Simulation summary

* Si (Fd$\bar{3}$m), As substituting for Si at the interstitial-type Frank partial, Burgers vector 1/3⟨111⟩, line along ⟨110⟩, fault plane (111), core structure: 5/7 ring, with every atom fourfold, one defect per 15.4 Å of line: r²SCAN (remark: this method missed its lab check) dislocation binding energy of the defect with charge +1, positive if attractive 0.32 eV